Calculated properties

## CF3C(O)CC(O)CF(O)O* → CF3C(O)CC(O)CFO* + O* on Cu(111)
harmonic transition-state theory on optB88-vdW//rev-vdW-DF2 results
remark: the same calculation in rev-vdW-DF2 missed its lab check on barriers
log10 of the forward rate constant in s⁻¹ (200 °C): 9.8
log10 of the forward rate constant in s⁻¹ (300 °C): 10.4
log10 of the forward rate constant in s⁻¹ (400 °C): 10.8
log10 of the backward rate constant in s⁻¹ (300 °C, per site at unit coverages): 6.8

## MoO2Cl2* + SiCl3* → MoO2Cl* + SiCl4* step on the (112) surface of tetragonal MoSi2 with Si termination
harmonic transition-state theory on rev-vdW-DF2 results
remark: this method missed its lab check on barriers; further bonds break past the saddle
log10 of the forward rate constant in s⁻¹ (200 °C, per site at unit coverages): -4.4
log10 of the forward rate constant in s⁻¹ (300 °C, per site at unit coverages): -1.5
log10 of the forward rate constant in s⁻¹ (400 °C, per site at unit coverages): 0.5

## AlHCl* → AlCl* + H* on Ir(111)
harmonic transition-state theory on r²SCAN+rVV10//rev-vdW-DF2 results
remark: the same calculation in rev-vdW-DF2 missed its lab check on barriers; a bond is so stretched that an adsorbate may be little more than its pieces
log10 of the forward rate constant in s⁻¹ (200 °C): 11.7
log10 of the forward rate constant in s⁻¹ (300 °C): 12.0
log10 of the forward rate constant in s⁻¹ (400 °C): 12.2

## CCCCHO* → CCCCO* + H* on Mo(110)
harmonic transition-state theory on optB88-vdW//rev-vdW-DF2 results
remark: the same calculation in rev-vdW-DF2 missed its lab check on barriers
log10 of the forward rate constant in s⁻¹ (200 °C): 1.2
log10 of the forward rate constant in s⁻¹ (300 °C): 3.4
log10 of the forward rate constant in s⁻¹ (400 °C): 4.9
log10 of the backward rate constant in s⁻¹ (300 °C, per site at unit coverages): 5.1

## surface reaction CCHCH2CCCHCHC(ads) → CCH2CHC(ads) + CCHCHC(ads) on CN-covered Ru(0001) (2.0 CN per nm²), supercell area of 1.02 nm²
harmonic transition-state theory on r²SCAN+rVV10//rev-vdW-DF2 results
remark: the same calculation in rev-vdW-DF2 missed its lab check on clean surfaces' barriers; close to its periodic image, so may depend on the cell's size
log10 of the forward rate constant in s⁻¹ (200 °C): 4.1
log10 of the forward rate constant in s⁻¹ (300 °C): 5.7
log10 of the forward rate constant in s⁻¹ (400 °C): 6.8
log10 of the backward rate constant in s⁻¹ (300 °C, per site at unit coverages): 0.6

## reaction Mo((CH3)3CN)2(CH3NCH2)(N(CH3)2)* → Mo((CH3)3CN)2(N(CH3)2)* + CH3NCH2* on Si-terminated Mo3Si(110)
harmonic transition-state theory on r²SCAN+rVV10//rev-vdW-DF2 results
remark: the same calculation in rev-vdW-DF2 missed its lab check on barriers; the barrier may be too low, as DFT didn't follow the whole path
log10 of the forward rate constant in s⁻¹ (200 °C): 9.2
log10 of the forward rate constant in s⁻¹ (300 °C): 9.9
log10 of the forward rate constant in s⁻¹ (400 °C): 10.4
log10 of the backward rate constant in s⁻¹ (300 °C, per site at unit coverages): 2.0

## CH3CCHCCH3(a) → CH3CCHCCH2(a) + H(a) on Al3Sc(111)-Al/Sc
harmonic transition-state theory on rev-vdW-DF2 results
remark: this method missed its lab check on barriers
log10 of the forward rate constant in s⁻¹ (200 °C): 4.1
log10 of the forward rate constant in s⁻¹ (300 °C): 5.6
log10 of the forward rate constant in s⁻¹ (400 °C): 6.7
log10 of the backward rate constant in s⁻¹ (300 °C, per site at unit coverages): 8.5

## reaction Al(Me-amd)(CH3)* → Al(Me-amd)* + CH3* on Al-terminated θ-CuAl2(001) precovered with 8.2 N per nm², 1.46 nm² cell, Me-amd: N,N'-dimethylacetamidinate
harmonic transition-state theory on optB88-vdW//rev-vdW-DF2 results
remark: the same calculation in rev-vdW-DF2 missed its lab check on clean surfaces' barriers; the surface itself rearranges; the saddle has no imaginary mode on a rigid slab; the search may have missed a lower arrangement of the layer; may include a further rebuilding of the surface
log10 of the forward rate constant in s⁻¹ (200 °C): -2.5
log10 of the forward rate constant in s⁻¹ (300 °C): 0.1
log10 of the forward rate constant in s⁻¹ (400 °C): 1.9
log10 of the backward rate constant in s⁻¹ (300 °C, per site at unit coverages): 6.9

## the reaction SiCl3OH* → SiCl2OH* + Cl* on Ru/Si-terminated CsCl-type RuSi(110)
harmonic transition-state theory on optB88-vdW//rev-vdW-DF2 results
remark: the same calculation in rev-vdW-DF2 missed its lab check on barriers
log10 of the forward rate constant in s⁻¹ (200 °C): 3.5
log10 of the forward rate constant in s⁻¹ (300 °C): 5.0
log10 of the forward rate constant in s⁻¹ (400 °C): 6.0
log10 of the backward rate constant in s⁻¹ (300 °C, per site at unit coverages): -2.2
log10 of the reaction probability per collision from the gas (300 °C): -7.3

## surface reaction Mo(HF)NF(ads) → MoNF(ads) + HF(ads) on Mo/N-terminated β-Mo2N(001)
harmonic transition-state theory on optB88-vdW//rev-vdW-DF2 results
remark: the same calculation in rev-vdW-DF2 missed its lab check on barriers; no saddle, as the path falls straight to the products
log10 of the forward rate constant in s⁻¹ (200 °C): 12.2
log10 of the forward rate constant in s⁻¹ (300 °C): 12.3
log10 of the forward rate constant in s⁻¹ (400 °C): 12.4

## surface decomposition of SiClI2* to SiI2* + Cl* on the Si termination of TaSi2(10-12)
harmonic transition-state theory on RPBE//rev-vdW-DF2 results
log10 of the forward rate constant in s⁻¹ (200 °C): 8.9
log10 of the forward rate constant in s⁻¹ (300 °C): 9.5
log10 of the forward rate constant in s⁻¹ (400 °C): 10.0
log10 of the backward rate constant in s⁻¹ (300 °C, per site at unit coverages): 8.7

## surface decomposition of CHOH* to COH* + H* on the Si termination of CoSi2(111)
harmonic transition-state theory on optB88-vdW//rev-vdW-DF2 results
remark: the same calculation in rev-vdW-DF2 missed its lab check on barriers
log10 of the forward rate constant in s⁻¹ (200 °C): 0.8
log10 of the forward rate constant in s⁻¹ (300 °C): 2.9
log10 of the forward rate constant in s⁻¹ (400 °C): 4.4
log10 of the backward rate constant in s⁻¹ (300 °C, per site at unit coverages): 5.3

## reaction Rh(chd)* + O* → Rh* + cyclo[CH(O)CH2CH2CHCHCH]* on Rh(111), chd: 1,3-cyclohexadiene
harmonic transition-state theory on rev-vdW-DF2 results
remark: this method missed its lab check on barriers; the saddle is only one stage's, and another may be higher; DFT didn't follow the whole path
log10 of the forward rate constant in s⁻¹ (200 °C, per site at unit coverages): -5.8
log10 of the forward rate constant in s⁻¹ (300 °C, per site at unit coverages): -2.8
log10 of the forward rate constant in s⁻¹ (400 °C, per site at unit coverages): -0.7
log10 of the backward rate constant in s⁻¹ (300 °C, per site at unit coverages): 3.9

## surface decomposition of NH2* to NH* + H* on the Al termination of RuAl(100)
harmonic transition-state theory on optB88-vdW//rev-vdW-DF2 results
remark: the same calculation in rev-vdW-DF2 missed its lab check on barriers
log10 of the forward rate constant in s⁻¹ (200 °C): -1.2
log10 of the forward rate constant in s⁻¹ (300 °C): 1.3
log10 of the forward rate constant in s⁻¹ (400 °C): 3.1
log10 of the backward rate constant in s⁻¹ (300 °C, per site at unit coverages): 5.1

## reaction Rh(Me-amd)(CO)2* → Rh(CH3NC(CH3)NCH2)(CO)2* + H* on Al/Rh-terminated RhAl(110), Me-amd: N,N'-dimethylacetamidinate
harmonic transition-state theory on RPBE//rev-vdW-DF2 results
log10 of the forward rate constant in s⁻¹ (200 °C): 7.3
log10 of the forward rate constant in s⁻¹ (300 °C): 8.5
log10 of the forward rate constant in s⁻¹ (400 °C): 9.4
log10 of the backward rate constant in s⁻¹ (300 °C, per site at unit coverages): 7.6
log10 of the reaction probability per collision from the gas (300 °C): -3.2

## reaction TiCpCl3* + H* → TiCl3* + CpH* on Si-terminated C49-TiSi2(021) (axes a < c < b)
harmonic transition-state theory on r²SCAN+rVV10//rev-vdW-DF2 results
remark: the same calculation in rev-vdW-DF2 missed its lab check on barriers; only an estimate, as no saddle converged
log10 of the forward rate constant in s⁻¹ (200 °C, per site at unit coverages): -4.2
log10 of the forward rate constant in s⁻¹ (300 °C, per site at unit coverages): -1.1
log10 of the forward rate constant in s⁻¹ (400 °C, per site at unit coverages): 1.0

## SiH2I(a) → SiHI(a) + H(a) on CoSi(100)-Co/Si
harmonic transition-state theory on RPBE//rev-vdW-DF2 results
log10 of the forward rate constant in s⁻¹ (200 °C): 11.0
log10 of the forward rate constant in s⁻¹ (300 °C): 11.4
log10 of the forward rate constant in s⁻¹ (400 °C): 11.7

## reaction OH* → H* + O* on Sc/Si-terminated ScSi(010) (axes c < a < b)
harmonic transition-state theory on rev-vdW-DF2 results
remark: this method missed its lab check on barriers; the program warned about an electronic state
log10 of the forward rate constant in s⁻¹ (200 °C): 2.0
log10 of the forward rate constant in s⁻¹ (300 °C): 3.9
log10 of the forward rate constant in s⁻¹ (400 °C): 5.3
log10 of the backward rate constant in s⁻¹ (300 °C, per site at unit coverages): 1.8

## the reaction cyclo[CH2CH2CH2CH2CH2CH2]* → cyclo[CH2CH2CH2CH2CH2CH]* + H* on Si-terminated TiSi(210) (axes b < c < a)
harmonic transition-state theory on optB88-vdW//rev-vdW-DF2 results
remark: the same calculation in rev-vdW-DF2 missed its lab check on barriers
log10 of the forward rate constant in s⁻¹ (200 °C): 1.5
log10 of the forward rate constant in s⁻¹ (300 °C): 3.5
log10 of the forward rate constant in s⁻¹ (400 °C): 4.8
log10 of the backward rate constant in s⁻¹ (300 °C, per site at unit coverages): 7.5
log10 of the reaction probability per collision from the gas (300 °C): -6.5

## SiHF2* → SiHF* + F* on the Ni/Si-terminated NiSi(010) surface (lattice parameters b < a < c)
harmonic transition-state theory on optB88-vdW//rev-vdW-DF2 results
remark: the same calculation in rev-vdW-DF2 missed its lab check on barriers
log10 of the forward rate constant in s⁻¹ (200 °C): 10.0
log10 of the forward rate constant in s⁻¹ (300 °C): 10.5
log10 of the forward rate constant in s⁻¹ (400 °C): 10.7
log10 of the backward rate constant in s⁻¹ (300 °C, per site at unit coverages): 6.4

## SiFI* ⟶ SiI* + F* at the Si-terminated (011) facet of RhSi (MnP structure type, lattice constants b < a < c)
harmonic transition-state theory on r²SCAN+rVV10//rev-vdW-DF2 results
remark: the same calculation in rev-vdW-DF2 missed its lab check on barriers
log10 of the forward rate constant in s⁻¹ (200 °C): 6.2
log10 of the forward rate constant in s⁻¹ (300 °C): 7.3
log10 of the forward rate constant in s⁻¹ (400 °C): 8.1
log10 of the backward rate constant in s⁻¹ (300 °C, per site at unit coverages): 8.1

## the reaction Nb(CH3NCH2)(N(CH3)2)* → Nb(N(CH3)2)* + CH3NCH2* on Si-terminated NbSi2(10-12)
harmonic transition-state theory on RPBE//rev-vdW-DF2 results
remark: the saddle has no imaginary mode on a rigid slab
log10 of the forward rate constant in s⁻¹ (200 °C): 3.1
log10 of the forward rate constant in s⁻¹ (300 °C): 4.9
log10 of the forward rate constant in s⁻¹ (400 °C): 6.3
log10 of the backward rate constant in s⁻¹ (300 °C, per site at unit coverages): 3.5

## reaction Ti(CH3CH(CH3)O)(NH2)* → Ti(CH3CH(CH3)O)* + NH2* on N/Ti-terminated TiN(100)
harmonic transition-state theory on rev-vdW-DF2 results
remark: this method missed its lab check on barriers
log10 of the forward rate constant in s⁻¹ (200 °C): -10.0
log10 of the forward rate constant in s⁻¹ (300 °C): -6.0
log10 of the forward rate constant in s⁻¹ (400 °C): -3.3
log10 of the backward rate constant in s⁻¹ (300 °C, per site at unit coverages): 10.7

## CH3NC* + O* → CH2NC* + OH* on Co(0001)
harmonic transition-state theory on RPBE//rev-vdW-DF2 results
log10 of the forward rate constant in s⁻¹ (200 °C, per site at unit coverages): -2.7
log10 of the forward rate constant in s⁻¹ (300 °C, per site at unit coverages): -0.3
log10 of the forward rate constant in s⁻¹ (400 °C, per site at unit coverages): 1.4
log10 of the backward rate constant in s⁻¹ (300 °C, per site at unit coverages): 8.2

## reaction AlH2(Cp)* → AlH(Cp)* + H* on Al-terminated Al3Ta(110)
harmonic transition-state theory on r²SCAN+rVV10//rev-vdW-DF2 results
remark: the same calculation in rev-vdW-DF2 missed its lab check on barriers
log10 of the forward rate constant in s⁻¹ (200 °C): 5.2
log10 of the forward rate constant in s⁻¹ (300 °C): 6.7
log10 of the forward rate constant in s⁻¹ (400 °C): 7.8
log10 of the reaction probability per collision from the gas (300 °C): 0.0